* B12SiC in R3m: vdW-DF-C09 mean density of states in a window of roughly ±0.4 eV centred on E<sub>F</sub> 0.208 states/eV per atom
* full-Heusler MnCo<sub>2</sub>Al, biaxial ε<sub>∥</sub> = -0.8%, (001) plane: PBEsol volume 11 Å3/atom
* Zr<sub>2</sub>TaNb<sub>5</sub>O<sub>12</sub> in #1: DSH calculated bandgap energy 2.3 eV
* metallic lead in #225: WC mean density of states in a window of roughly ±0.2 eV centred on E<sub>F</sub> 0.492 states/eV per atom, avg. Fermi velocity v<sub>F</sub> 14.31 10⁵ m/s
* TiSe<sub>2</sub>Br<sub>2</sub> in #12, constrained to the ZrSe<sub>2</sub>Br<sub>2</sub> lattice: HSE06+D3 mean distance to the closest neighbouring atom 2.482 Å, average distance from the Ti site to its 8 nearest neighbors 2.680 Å
* Ta<sub>4</sub>NiCo in #97, under uniaxial strain of +1.5% in the [001] direction, other dimensions fixed: PBEsol mean density of states in a window of roughly ±0.2 eV centred on E<sub>F</sub> 0.951 states/eV per atom, E(ε) − E(0) 4.291 meV atom⁻¹, tension-positive uniaxial stress 5.881 GPa
* Ga3AlPAs3 in Pmm2, +1.5% uniaxial strain along [010]: DD-r2SCANH calculated E<sub>g</sub>^dir 1.796 eV
* Sr2PdAg in P4/mmm: HSE06 (remark: without LO-TO splitting) top zone-centre optical mode 137 cm⁻¹
* tetragonal Fe2B in I4/mcm: SevenNet-l3i5 (machine-learned potential) (remark: without LO-TO splitting) top zone-centre optical mode 503 cm⁻¹
* BeZnGe<sub>2</sub>As<sub>4</sub> in #82: PET-OMat-S (machine-learned potential) isotropic shear modulus μ (Hill approximation) 42.31 GPa, Hill-averaged Young's modulus 103.6 GPa, elastic modulus C<sub>11</sub> 101.5 GPa, elastic modulus C<sub>12</sub> 43.37 GPa, elastic modulus C<sub>13</sub> 42.45 GPa, elastic modulus C<sub>33</sub> 103.6 GPa
* CuV2O6 in P-1, +1% uniaxial strain along [001], other dimensions held: r2SCAN (remark: without LO-TO splitting) top zone-centre optical mode 961 cm⁻¹
* Ca3SbCl3 in Pm-3m: PBEsol electron effective mass 0.42 m0
* K<sub>5</sub>AuBi<sub>2</sub> in #166: r2SCAN (remark: doubtful) directional harmonic mean hole mass ⟨1/m<sub>h</sub>*⟩⁻¹ 0.773 m0
* CoPdAgIn in #47, constrained to the PtPdAgIn lattice: rMS-RPBEl mean density of states in a window of roughly ±0.2 eV centred on E<sub>F</sub> 0.409 states/eV per atom, avg. Fermi velocity v<sub>F</sub> 5.449 10⁵ m/s, spin polarization near the Fermi level -7.49 %, maximum local spin moment 1.864 Bohr magnetons
* IrAuCu<sub>2</sub> in #160: HISS mean density of states in a window of roughly ±0.2 eV centred on E<sub>F</sub> 0.439 states/eV per atom, avg. Fermi velocity v<sub>F</sub> 6.471 10⁵ m/s
* Nb<sub>2</sub>CoNi<sub>3</sub>Si<sub>4</sub> in #21: vdW-DF-C09 calculated bandgap energy 0.0 eV
* InGa4As2P3 in R3m, on the lattice of InAl4As2P3: PBEsol (remark: without LO-TO splitting) top zone-centre optical mode 367 cm⁻¹
* Ti<sub>8</sub>Mo<sub>2</sub>NiPt in #139: HSE03 (remark: doubtful: the cell and its end members may not have kept one structure) enthalpy of mixing ΔH<sub>mix</sub> from the P4/mmm end members Ti<sub>4</sub>MoNi and Ti<sub>4</sub>MoPt -6.436 meV atom⁻¹
* TaNiAl in #74: HSEsol calculated bandgap energy 0.0 eV
* germanium ditelluride in #43, biaxial ε<sub>∥</sub> = -1.5%, (001) plane: r2SCAN lowest q = 0 optical phonon frequency ν<sub>opt</sub> (minus sign if imaginary) 14.77 cm⁻¹
* Cs<sub>2</sub>VI<sub>3</sub>F in #71, under uniaxial strain of +3% in the [010] direction, other dimensions fixed: PBEsol (remark: without LO-TO splitting) top zone-centre optical mode 275 cm⁻¹
* Mg<sub>4</sub>TiSiO<sub>8</sub> in #216: r2SCAN directional harmonic mean hole mass ⟨1/m<sub>h</sub>*⟩⁻¹ 2.230 m0, largest normal-mode wavenumber at the simulation cell's Brillouin-zone center 822.1 cm⁻¹, enthalpy of mixing ΔH<sub>mix</sub> from the Fd-3m end members Mg<sub>2</sub>SiO<sub>4</sub> and Mg<sub>2</sub>TiO<sub>4</sub> 14.31 meV atom⁻¹
* mercury oxide in #160, constrained to the CdO lattice: PET-OMAD-S (machine-learned potential) (remark: without LO-TO splitting) top zone-centre optical mode 397 cm⁻¹
* CaPt<sub>2</sub>B<sub>2</sub>C in #139: r2SCAN volume 13 Å3/atom